Simulation summary

Crystal; Symmetry; Method; Mean electron effective mass [m_e]
AsRu2SbV2; No. 6; r²SCAN; 0.57
AlK6P3; No. 11; r2SCAN+rVV10; 0.30
BaLaO2Cl; P4mm; r2SCAN+rVV10; 0.59
K4NpO8Pu3; No. 166; r²SCAN; 15.00
BiSb3Te3S3; Cm; r2SCAN+rVV10; 0.22
Cl2Ni3O10Se4; No. 12; r2SCAN+U; 7.20
SrVO3Cl; Pnma; r²SCAN; 3.60
Zn7V3O12(SO4)(OH)3; P63mc; r²SCAN; 9.80
Cs2NaS4V; No. 11; r2SCAN+rVV10; 3.50
Eu3GaO6; No. 36; r²SCAN; 42.00
CaMnO3; Imma; r2SCAN+U; 0.52
Bi2InK3S6; No. 12; r2SCAN+rVV10; 0.35
I5In2K3; No. 12; r2SCAN+rVV10; 0.68
BiLi2NpSe4; No. 10; r²SCAN; 0.37
Ba2IO2SSb; No. 11; r2SCAN+rVV10; 1.10
N4NdPmPr2; No. 10; r²SCAN; 0.12
As2MgSr2; No. 72; r2SCAN+rVV10; 0.46
B2Ba2O6Sr; No. 166; r²SCAN; 0.58
MgV5O10; P1; r2SCAN+U; 4.20
BaBr6CaSr; No. 163; r2SCAN+rVV10; 0.39
C11H6N2O; No. 14; r2SCAN+rVV10; 4.00
Br8CsGe2Mn; No. 2; r2SCAN+U+rVV10; 2.10
F4Rb; No. 1; r²SCAN; 2.80
F3KO3Rb2W; No. 42; r²SCAN; 5.60